| formula | symmetry | system | method | remark | result | experiment |
|---|---|---|---|---|---|---|
| cubic CdS(110)/rhombohedral NaInS2(10-14) | - | - | r2SCAN+rVV10 | - | work of separation 0.599 J/m²; shortest distance across 2.62 Å; interface dipole 0.954 eV | - |
| SnSe(100) (Pnma)/cubic CuI(110) | - | - | r2SCAN+rVV10 with HSE06 band edges | - | valence offset (film less substrate) 0.0379 eV; conduction offset (film less substrate) -1.54 eV | - |
| hexagonal NbSi2(0001)/cubic Ge(100), fit 3 | - | - | r2SCAN+rVV10 | this method failed a lab check: work of separation | work of separation 1.91 J/m² | - |
| Sc2B2O | P6_3/mmc | - | r2SCAN meta-GGA | - | energy of formation -1.86 eV/atom | - |
| AuPt deposited on a-Al2O3 | - | - | r2SCAN meta-GGA | a learned potential made the glass; this method failed a lab check: effective work function on HfO₂ | effective work function 5.16 eV | - |
| bcc Li(100)/cubic LaMg(100) | - | - | r2SCAN+rVV10 | - | work of separation 1.08 J/m²; shortest distance across 2.69 Å; contact potential -0.468 eV | - |
| Pmmn Ag3Sn(100) on Pmc21 AlGaN2(010) [wurtzite (10-10)] | - | - | r2SCAN+rVV10 | - | shortest distance across 2.18 Å; interface dipole -0.0855 eV | - |
| cubic NaCl(100)/cubic CuI(110), fit 2 | - | - | r2SCAN+rVV10 | - | work of separation 0.134 J/m²; shortest distance across 2.35 Å; interface dipole -0.485 eV | - |
| P63/mmc InGaO3(0001) on C2/c BiO2(100) | - | - | r2SCAN+rVV10 with HSE06 band edges | - | valence offset (film less substrate) -0.248 eV; conduction offset (film less substrate) 0.740 eV | - |
| TiO2(100) (P4_2/mnm)/trigonal BaSb2O6(11-20) | - | - | r2SCAN+rVV10 | - | work of separation 0.970 J/m²; shortest distance across 1.95 Å; interface dipole 1.49 eV | - |
| hexagonal AlB2(0001)/hexagonal HfB2(10-11) | - | - | r2SCAN+rVV10 | - | work of separation 3.36 J/m²; shortest distance across 1.81 Å; contact potential 1.69 eV | - |
| hexagonal Dy(0001)/tetragonal MgF2(100) | - | - | r2SCAN+rVV10 | this method failed a lab check: work of separation | work of separation 0.980 J/m² | - |
| ThNi4Al | Cmmm | - | r2SCAN meta-GGA | - | energy given off on taking up solid Mg 0.02 eV per Mg atom; mass that the first step takes up as Mg 18.0 % | - |
| body-centered tetragonal In(001)/cubic SiGe(110) | - | - | r2SCAN+rVV10 | this method failed a lab check: work of separation | work of separation 1.47 J/m² | - |
| cubic BaSnO3(100)/tetragonal ThOTe(001), fit 2 | - | - | r2SCAN+rVV10 with HSE06 band edges | - | valence offset (film less substrate) -1.09 eV; conduction offset (film less substrate) 0.952 eV | - |
| rhombohedral Ti5Al2C3(0001)/hexagonal AlN(10-10), fit 4 | - | - | r2SCAN+rVV10 | this method failed a lab check: work of separation | work of separation 3.01 J/m² | - |
| NiSi in contact with In2AsP(110) | - | - | r2SCAN meta-GGA | - | interface energy 1.17 J/m² | - |
| In0.25Al0.75As0.375P0.625–ZnSTe (Te content 56.25%) heterointerface on GaAs(110) | - | - | HSE06 + spin-orbit coupling | - | hole barrier from the first layer into the second -0.218 eV; calculated first layer's gap 2.01 eV; calculated second layer's gap 2.04 eV | - |
| cubic ScAl3(100)/cubic PdCu3(100) | - | - | r2SCAN+rVV10 | - | work of separation 3.95 J/m²; shortest distance across 2.45 Å; contact potential -0.524 eV | - |
| cubic CaF2(110)/monoclinic Y2SiO5(20-1) | - | - | r2SCAN+rVV10 with HSE06 band edges | - | valence offset (film less substrate) -2.88 eV; conduction offset (film less substrate) 0.0516 eV | - |
| TiSe2/1L Sb2Te3 junction | - | - | r2SCAN+rVV10 with HSE06 band edges | this method failed a lab check: a barrier's change between two contacts, against spectra | electron barrier 0.534 eV; hole barrier 0.200 eV | - |
| wurtzite ZnO | P63mc | - | r2SCAN meta-GGA | - | density 5.72 g/cm³; energy above competing phases -971 meV/atom; cohesive energy 3.79 eV/atom | density = 5.6 g/cm³ (zincite, synthetic), cohesive energy = 174 kcal/mol (four-coordinate structure) |
| Tl2BeIn4F8 | P-4n2 | carriers: holes | HSE06 hybrid DFT | - | least vertical distance from the holes' band to the next, near its edge, in HSE06 0.02 eV | - |
| YMgIr(10-11) surface | P-62m | - | r2SCAN meta-GGA | - | surface energy 1.35 J/m2 | - |